Calculated properties

r2SCAN linear response, Monte Carlo predicts that CsV2HS2 in P4/mmm (transition: Néel) has a Néel temperature by linear response of 779 K.
PBE gives CaZrCoSi in P4/nmm, no. 129 an energy of formation of -0.57 eV per atom.
r2SCAN+U predicts that AuMoF8 in I-4m2, no. 119 has a largest atomic moment of 0.54 μB, a magnetisation of 0.00 T and a lead of parallel spins over the best other order of -29 meV per magnetic atom.
r2SCAN predicts that KAuS2 in P4/mbm has a shear modulus of 14 GPa and a Young's modulus of 37 GPa.